Calculated properties

r²SCAN ΔSCF on HSE06 geometries run on SiO₂/Si(110) (model 2), Si atom (bonded to 3 O at 1.61 to 1.65 Å and 1 Si at 2.35 Å; 1.1 Å into the amorphous SiO2 from the interface) in a stack (remark: atoms' shifts narrowly missed their lab check; one small model of the interface; the frozen core made Si's shifts 12% too large in test molecules; includes this model's interface dipole) finished: core-level Si 2p binding-energy shift (relative to the mean line inside the Si) = 2.64 eV